With DFT (r2SCAN), we obtain for the (311) face of C15 TaV$_{2}$ (terminated by Ta over 3 V and, on the other side, terminated by V over Ta) a mean surface energy γ of 2.87 J m⁻² and a mean tensile surface stress τ (in-plane average) of 2.9 N/m. Calculations on the (010) surface of Ba4Nb14O23 (space group Cmmm) (ending in Nb4O5 over Nb4O5 and, on the other side, ending in Ba2NbO4 over Nb4O5 and Ba2NbO4) with DFT (r2SCAN) yield a mean surface energy γ of 1.18 J m⁻² and a mean tensile surface stress τ (in-plane average) of 2.6 N/m. Calculations on the (110) face of tetragonal V$_{8}$Ru (space group I4/mmm) (terminated by 3 V over 3 V and, on the other side, terminated by V$_{2}$Ru over 3 V) with DFT (r2SCAN) yield a mean surface energy γ of 2.76 J m⁻² and a mean tensile surface stress τ (in-plane average) of 2.4 N/m. Calculations on the (001) face of monoclinic ordered Ba$_{0.5}$Ca$_{0.5}$Sb$_{2}$ (space group Pm) (terminated by half a plane of Ba over Sb) with r²SCAN+rVV10 yield a mean surface energy γ of 0.76 J m⁻² and a mean tensile surface stress τ (in-plane average) of 0.3 N/m. With DFT (r2SCAN), we obtain for the (10-1) surface of V2CuAl (space group P21/m) (ending in half a plane of Al over Cu and, on the other side, ending in half a plane of Al over V) a mean surface energy γ of 2.39 J m⁻² and a mean tensile surface stress τ (in-plane average) of 1.9 N/m. With DFT (r2SCAN), we obtain for the (110) face of tetragonal Cu$_{4}$Ge (space group I4/m) (terminated by Ge over Cu and, on the other side, terminated by Cu over Cu and Cu) a mean surface energy γ of 1.46 J m⁻² and a mean tensile surface stress τ (in-plane average) of 2.0 N/m. Calculations on the (010) face of triclinic Co(C$_{4}$H$_{6}$N$_{8}$)(N$_{3}$)$_{2}$ (space group P-1) (terminated by 3 N (out of CH$_{2}$N$_{4}$) over Co, 2 N, CH$_{2}$N$_{4}$ and N and, on the other side, terminated by 2 N over CH$_{2}$N (out of CH$_{2}$N$_{4}$) and N) with r²SCAN+rVV10 yield a mean surface energy γ of 0.29 J m⁻² and a mean tensile surface stress τ (in-plane average) of 0.2 N/m. With DFT (r2SCAN), we obtain for the (0001) surface of HfPdGa (space group P-62c) (ending in Hf3Pd over Pd and, on the other side, ending in Pd over 3 Ga) a mean surface energy γ of 2.02 J m⁻² and a mean tensile surface stress τ (in-plane average) of 1.3 N/m. Calculations on the (0001) face of hexagonal Sc$_{5}$Ge$_{3}$ (space group P6$_{3}$/mcm) (terminated by Sc$_{3}$Ge$_{3}$ over 2 Sc and, on the other side, terminated by 2 Sc over Sc$_{3}$Ge$_{3}$) with DFT (r2SCAN) yield a mean surface energy γ of 1.40 J m⁻² and a mean tensile surface stress τ (in-plane average) of 0.3 N/m. Calculations on the (001) face of tetragonal ordered Hf$_{0.75}$Zr$_{0.25}$O$_{2}$ (space group I-42m) (terminated by 2 O over 2 Hf and, on the other side, terminated by 2 O over HfZr) with DFT (r2SCAN) yield a mean surface energy γ of 1.45 J m⁻², a position of filled surface states above the valence band edge of 0.74 eV, an unoccupied surface-state position below the conduction band edge of 0.26 eV and a mean tensile surface stress τ (in-plane average) of 2.6 N/m. Calculations on the (100) face of tetragonal ErCoGa$_{5}$ (space group P4/mmm) (terminated by ErCoGa$_{2}$ over 3 Ga and, on the other side, terminated by 3 Ga over ErCoGa$_{2}$) with DFT (r2SCAN) yield a mean surface energy γ of 1.33 J m⁻² and a mean tensile surface stress τ (in-plane average) of 1.8 N/m. Calculations on the (0001) face of rhombohedral Sc$_{6}$Mg$_{3}$O (space group R-3m) (terminated by 3 Sc over Sc$_{3}$Mg$_{3}$ and, on the other side, terminated by O over 3 Sc) with DFT (r2SCAN) yield a mean surface energy γ of 1.09 J m⁻² and a mean tensile surface stress τ (in-plane average) of 0.0 N/m. With DFT (r2SCAN), we obtain for the (001) surface of V3GeN (space group Cmcm) (ending in V over N and, on the other side, ending in VGe over V) a mean surface energy γ of 2.22 J m⁻² and a mean tensile surface stress τ (in-plane average) of 4.1 N/m. Calculations on the (01-11) surface of Ba5Ta4O15 (space group P-3m1) (ending in BaO2 over O and, on the other side, ending in O over Ba) with DFT (r2SCAN) yield a mean surface energy γ of 1.06 J m⁻², a position of filled surface states above the valence band edge of 0.78 eV and a mean tensile surface stress τ (in-plane average) of 1.4 N/m. With DFT (r2SCAN), we obtain for the (100) face of L21 Ru$_{2}$CrGe (terminated by CrGe over 2 Ru and, on the other side, terminated by 2 Ru over CrGe) a mean surface energy γ of 2.82 J m⁻² and a mean tensile surface stress τ (in-plane average) of 2.2 N/m. Calculations on the (110) surface of NpB4 (space group P4/mbm) (ending in B over 2 B and, on the other side, ending in Np2B2 over B) with DFT (r2SCAN) yield a mean surface energy γ of 2.60 J m⁻² and a mean tensile surface stress τ (in-plane average) of 0.6 N/m.